{"formula": "Cd4S2SeTe", "sg": "P4mm", "xc": "DFT-r2SCAN", "density of states within about 0.2 eV of the Fermi level [states/eV per atom]": 0.088}